Calculated properties

Q: What does r²SCAN with HSE06 band edges give for Nb substituting for W in sanmartinite (zinc tungsten oxide) (under the most favorable growth conditions for the defect)?
A: The formation energy with the Fermi level at midgap is 0.61 eV.

Task: estimate the r²SCAN+rVV10 with HSE06 band edges result for Mg substituting for Cu in sulvanite-type copper vanadium telluride (under the most favorable growth conditions for the defect) (remark: further charges may be stable).
Answer: formation energy at the VBM for charge state -1 1.88 eV

Task: estimate the r²SCAN result for tetragonal ScRhPtIn [No. 119].
Answer: principal component of the electric field gradient at the rhodium site 1.34 ×10²¹ V/m²

Q: What does r²SCAN give for tetragonal CuAuZn$_{2}$ [No. 119]?
A: The absolute value of the nuclear quadrupole coupling constant of gold is 187 MHz and the highest NQR transition frequency for Au is 93.3 MHz.

Q: What does r²SCAN give for orthorhombic ZrCoGe [No. 62]?
A: The altermagnetic stabilisation energy, min E$_{other}$ − min E$_{AM}$ is 6.4 meV per magnetic atom.

Task: estimate the r²SCAN result for tetragonal FeNiPdPt [No. 119].
Answer: principal component of the electric field gradient at the platinum site 3.99 ×10²¹ V/m² and electric field gradient asymmetry η at the platinum nucleus 0.00

Task: estimate the HSE06 + SOC result for holes in rhombohedral lithium hexafluorobismuthate [No. 148] (remark: The holes are so heavy that they may hop rather than move in bands, which the calculation assumes).
Answer: thermopower at 600 K for a doping level of 1e+18 cm⁻³ 912 μV/K, thermopower at 600 K for a doping level of 1e+19 cm⁻³ 713 μV/K, thermopower at 600 K for a doping level of 1e+20 cm⁻³ 515 μV/K and thermopower at 600 K for a doping level of 1e+21 cm⁻³ 316 μV/K

Q: What does r²SCAN with HSE06's shift give for amorphous Sb29Ge21In10Se40 (remark: a learned potential made the glass; this method failed a lab check: Tauc gap, between like materials)?
A: The calculated E$_{g}$ (Tauc) is 0.545 eV.

Task: estimate the r²SCAN with HSE06 band edges result for C substituting for O in wollastonite-1A (monocalcium silicate) (2i position, fractional coordinates 0.27, 0.32, 0.28).
Answer: (4+/3+) defect level above the top of the valence band 0.99 eV and (4+/3+) defect level below the bottom of the conduction band 5.68 eV

Q: What does r²SCAN give for IrPt3 [P4/nmm]?
A: The principal component of the electric field gradient at the iridium site is -2.76 ×10²¹ V/m², the electric field gradient asymmetry η at the iridium nucleus is 0.00, the absolute value of the nuclear quadrupole coupling constant of iridium is 54.4 MHz and the highest NQR transition frequency for Ir is 27.2 MHz.

Task: estimate the r²SCAN + SOC result for monoclinic La$_{3}$YFe$_{4}$O$_{12}$ [No. 6].
Answer: magneto-crystalline anisotropy energy density K$_{MCA}$ 0.048 MJ/m³ and magnetic anisotropy energy (MAE) 0.018 meV per magnetic atom

Task: estimate the r²SCAN result for O-form phosphorus(V) oxide (600 K).
Answer: percentage contribution of four-phonon processes to the scattering of heat-carrying phonons 12 and percentage contribution of tunneling to thermal conductivity 21

Task: estimate the r²SCAN result for hexagonal Sc$_{4}$AuInC$_{2}$ [No. 187].
Answer: principal component of the electric field gradient at the gold site 5.55 ×10²¹ V/m², electric field gradient asymmetry η at the gold nucleus 0.00, absolute value of the nuclear quadrupole coupling constant of gold 73.4 MHz and highest NQR transition frequency for Au 36.7 MHz

Task: estimate the r²SCAN+rVV10 result for the 121Sb Mössbauer spectrum of SrSbTe2F [P4/nmm].
Answer: quadrupole coupling eQV_zz at the Sb site 2.87 mm/s, principal component of the electric field gradient at the antimony site -6.54 ×10²¹ V/m² and electric field gradient asymmetry η at the antimony nucleus 0.00

Task: estimate the r²SCAN result for hexagonal La$_{3}$Mg$_{3}$Ir$_{2}$Pt [No. 189].
Answer: electric field gradient asymmetry η at the lanthanum nucleus 0.01

Q: What does r²SCAN with HSE06 band edges give for a F-on-N antisite in tetragonal Mg$_{2}$NF [No. 141] (under the most favorable growth conditions for the defect) (remark: further charges may be stable)?
A: The formation energy with the Fermi level at midgap is 0.75 eV.

Q: What does r²SCAN give for orthorhombic Sc$_{2}$Au$_{4}$Zn$_{5}$ [No. 69]?
A: The absolute value of the nuclear quadrupole coupling constant of gold is 76.2 MHz and the highest NQR transition frequency for Au is 38.8 MHz.

Task: estimate the r²SCAN result for the 197Au Mössbauer spectrum of tetragonal AuSn$_{5}$P$_{4}$ [No. 139].
Answer: Au quadrupole splitting 0.08 mm/s, principal component of the electric field gradient at the gold site 0.76 ×10²¹ V/m² and electric field gradient asymmetry η at the gold nucleus 0.00

Task: estimate the r²SCAN+rVV10 result for Rb2MgPaS4 [P2/m].
Answer: μ$_{0M}$ 0.055 T

Q: What does HSE06 + SOC give for CB electrons in HP-potassium triborate [No. 15]?
A: The thermopower at 900 K for a doping level of 1e+21 cm⁻³ is -55 μV/K.

Q: What does r²SCAN + SOC give for tetragonal Fe$_{2}$Ni$_{9}$Sb [No. 123]?
A: The Fe orbital magnetic moment (spin quantization axis along c) is 0.051 μB and the m$_{orb}$(Fe) for M ∥ a is 0.052 μB.

Q: What does r²SCAN+rVV10 with HSE06 band edges give for Fm-3m CaF2(111) on P3121 BiPO4(0001) (remark: this method missed its lab check)?
A: The conduction band discontinuity ΔE$_{c}$ (positive if higher in the film) is 2.29 eV.

Q: What does r²SCAN give for Pr3Os [Pnma]?
A: The principal component of the electric field gradient at the osmium site is 13.7 ×10²¹ V/m², the electric field gradient asymmetry η at the osmium nucleus is 0.69, the absolute value of the nuclear quadrupole coupling constant of osmium is 285 MHz and the highest NQR transition frequency for Os is 153 MHz.

Q: What does r²SCAN+rVV10 give for orthorhombic RbGdCdSe$_{3}$ [No. 63]?
A: The Néel temperature T$_{N}$ is 2.3 K, the magnetic ordering temperature in the mean-field approximation is 6.6 K, the magnon energy bandwidth is 0.48 meV and the max. magnon speed is 0.25 km s⁻¹.